[harmonic transition-state theory on RPBE//rev-vdW-DF2] the reaction SiH3N(CH3)2* → SiH2N(CH3)2* + H* on Si-terminated TaSi2(10-12) precovered with 15.7 F per nm², 1.53 nm² cell (remark: the surface itself rearranges; the layer rearranges into a lower form than its reference; it may split as it lands; the layer has a lower arrangement that the search missed; the barrier may be too high, as the path starts above the reactants' lowest state; counts from the reactant's rearranged layer; the top may be too high, as its layer is in a higher form than the reactant's; the search may have missed a lower arrangement of the layer; may include a further rebuilding of the surface; may be too fast, as any rise to the separated fragments isn't counted): log10 kf(200 °C) in s⁻¹ = -4.4, log10 kf(300 °C) in s⁻¹ = -1.4, log10 kf(400 °C) in s⁻¹ = 0.7
[harmonic transition-state theory on rev-vdW-DF2] reaction Ni(CH2CHCH2)(Cp)* → Ni(CH2CHCH2)* + (Cp)* on Ni/Si-terminated NiSi(010) (axes b < a < c) (remark: this method missed its lab check on barriers): log10 kf(200 °C) in s⁻¹ = 10.8, log10 kf(300 °C) in s⁻¹ = 11.1, log10 kf(400 °C) in s⁻¹ = 11.4, log10 kb (s⁻¹ per site, unit coverages) at 300 °C = -3.4
[harmonic transition-state theory on r2SCAN+rVV10//rev-vdW-DF2] reaction Si(CH3)3(OCH(CH2N(CH3)2)(CH3))* → dmap* + Si(CH3)3* on Cu(111), dmap: 1-dimethylamino-2-propoxide (remark: the same calculation in rev-vdW-DF2 missed its lab check on barriers): log10 kf(200 °C) in s⁻¹ = -4.2, log10 kf(300 °C) in s⁻¹ = -1.5, log10 kf(400 °C) in s⁻¹ = 0.4, log10 kb (s⁻¹ per site, unit coverages) at 300 °C = -1.6, log10 of the reactive uptake coefficient per gas-surface collision at T = 300 °C = -9.7
[harmonic transition-state theory on optB88-vdW//rev-vdW-DF2] the reaction CH3NH2* → CH3* + NH2* on Si-terminated Mo5Si3(110) (remark: the same calculation in rev-vdW-DF2 missed its lab check on barriers; only an estimate, as no saddle converged): log10 kf(200 °C) in s⁻¹ = -0.9, log10 kf(300 °C) in s⁻¹ = 1.6, log10 kf(400 °C) in s⁻¹ = 3.4, log10 kb (s⁻¹ per site, unit coverages) at 300 °C = -8.0, log10 of the reactive uptake coefficient per gas-surface collision at T = 300 °C = -6.0
[harmonic transition-state theory on r2SCAN+rVV10//rev-vdW-DF2] splitting of CH₃OH* into CH₃* and OH* on the (111) face of iridium with preadsorbed oxygen at 9.7 × 10¹⁴ cm⁻², lateral cell area: 1.03 nm² (remark: the same calculation in rev-vdW-DF2 missed its lab check on clean surfaces' barriers; the layer rearranges into a higher form than its reference, and a lower one may exist; the barrier may be too high, as the path starts above the reactants' lowest state; the search may have missed a lower arrangement of the layer): log10 kf(200 °C) in s⁻¹ = -12.2, log10 kf(300 °C) in s⁻¹ = -7.8, log10 kf(400 °C) in s⁻¹ = -4.6, log10 kb (s⁻¹ per site, unit coverages) at 300 °C = -3.2
[harmonic transition-state theory on rev-vdW-DF2] dissociation of adsorbed RuOF₄ into adsorbed RuF₄ and O on B-precovered Ru(0001) (23.6 B atoms per nm²), lateral cell area: 1.02 nm² (remark: this method missed its lab check on clean surfaces' barriers; it may split as it lands; the layer has a lower arrangement that the search missed; the surface itself rearranges; the layer rearranges into a higher form than its reference, and a lower one may exist; the search may have missed a lower arrangement of the layer; may be too fast, as any rise to the separated fragments isn't counted; further bonds break past the saddle): log10 kf(200 °C) in s⁻¹ = 9.9, log10 kf(300 °C) in s⁻¹ = 10.3, log10 kf(400 °C) in s⁻¹ = 10.7
[harmonic transition-state theory on r2SCAN+rVV10//rev-vdW-DF2] bond scission in Ta(CH₃OH)(CH₃O)₂(NH₂)* to give Ta(CH₃O)₂(NH₂)* and CH₃OH* on the N-terminated ε-TaN(101̄1) slab (remark: the same calculation in rev-vdW-DF2 missed its lab check on barriers): log10 kf(200 °C) in s⁻¹ = 10.8, log10 kf(300 °C) in s⁻¹ = 11.6, log10 kf(400 °C) in s⁻¹ = 12.2, log10 kb (s⁻¹ per site, unit coverages) at 300 °C = 4.2
[harmonic transition-state theory on RPBE//rev-vdW-DF2] the reaction H2* → 2 H* on Si-terminated Mo3Si(110) precovered with 8.9 Si per nm², 1.35 nm² cell (remark: DFT didn't follow the whole path): log10 kf(200 °C) in s⁻¹ = 5.9, log10 kf(300 °C) in s⁻¹ = 6.8, log10 kf(400 °C) in s⁻¹ = 7.5, log10 kb (s⁻¹ per site, unit coverages) at 300 °C = 3.9, log10 of the reactive uptake coefficient per gas-surface collision at T = 300 °C = -5.6
[harmonic transition-state theory on r2SCAN+rVV10//rev-vdW-DF2] the reaction Hf(NH2)F* + H* → Hf(NH2)* + HF* on Hf/N-terminated HfN(100) (remark: the same calculation in rev-vdW-DF2 missed its lab check on barriers; freeing the products takes more than this barrier; the path's real top is probably higher; only an estimate, as no saddle converged; a reactant or product has no intact minimum): log10 of the forward rate constant in s⁻¹ at 200 °C, per site at unit coverages = -21.2, log10 of the forward rate constant in s⁻¹ at 300 °C, per site at unit coverages = -14.9, log10 of the forward rate constant in s⁻¹ at 400 °C, per site at unit coverages = -10.6
[harmonic transition-state theory on rev-vdW-DF2] Al–F bond cleavage in Al(CH₃CH(CH₂)CH₃)2F* to give Al(CH₃CH(CH₂)CH₃)2* and F* on the Al-terminated (100) surface of NiAl (remark: this method missed its lab check on barriers): log10 kf(200 °C) in s⁻¹ = 7.7, log10 kf(300 °C) in s⁻¹ = 8.6, log10 kf(400 °C) in s⁻¹ = 9.2, log10 kb (s⁻¹ per site, unit coverages) at 300 °C = 8.6, log10 of the reactive uptake coefficient per gas-surface collision at T = 300 °C = 0.0
[harmonic transition-state theory on optB88-vdW//rev-vdW-DF2] Co(CH₂CHCH₂)(CO)₃(ads) → Co(CH₂CHCH₂)(CO)₂(ads) + CO(ads) on CoSi₂(111) (Si termination, I precoverage 6.1 nm⁻²), lateral cell area: 1.49 nm² (remark: the same calculation in rev-vdW-DF2 missed its lab check on clean surfaces' barriers; the barrier may be far too high, as the path may not begin at the reactant's lowest pose; the layer rearranges into a higher form than its reference, and a lower one may exist; the search may have missed a lower arrangement of the layer; no saddle was found on the path; may be too fast, as any rise to the separated fragments isn't counted): log10 kf(200 °C) in s⁻¹ = 0.2, log10 kf(300 °C) in s⁻¹ = 2.4, log10 kf(400 °C) in s⁻¹ = 4.0, log10(sr) at 300 °C, with sr the reactive sticking coefficient without blocking by the layer = -10.0
[harmonic transition-state theory on r2SCAN+rVV10//rev-vdW-DF2] elementary step SiBr₂Cl₂* → SiBrCl₂* + Br* on the Si-terminated (210) surface of HfSi (cell with b < c < a) (remark: the same calculation in rev-vdW-DF2 missed its lab check on barriers): log10 kf(200 °C) in s⁻¹ = 9.9, log10 kf(300 °C) in s⁻¹ = 10.4, log10 kf(400 °C) in s⁻¹ = 10.8, log10 kb (s⁻¹ per site, unit coverages) at 300 °C = -9.8, log10 of the reactive uptake coefficient per gas-surface collision at T = 300 °C = -0.1